First-principles data

Formula & Symmetry & System & Theory & Result & experiment \\
\hline
LiO (010) surface & No. 62 & film thickness 9.8 Å & r2SCAN+rVV10 & electron affinity 2.9 eV & - \\
Al2O3 & No. 14 & P_{O} center (site 1 of 3), doped with 4.17% phosphorus & MS1 & calculated widest gap near the Fermi level 1.835 eV; calculated gap between filled and empty levels 0.676 eV & undoped Al2O3 (α (sapphire), R-3c): band gap 8.8 eV \\
Ir3Co4 & I4/mmm & - & PET-OMat-S (machine-learned potential) & shear modulus (Hill average) 139.1 GPa; Young's modulus (Hill average) 343.0 GPa; elastic constant C11 423.2 GPa; elastic constant C12 81.97 GPa; elastic constant C13 155.7 GPa; elastic constant C33 299.6 GPa & - \\
InGeTe3 & No. 162 & - & HSE06+D3(BJ) & mean electron effective mass 0.38 m_e & - \\